According to r²SCAN+rVV10, Pu3PaTl3S8 [R-3m, #166] has a calculated band gap of 0.20 eV.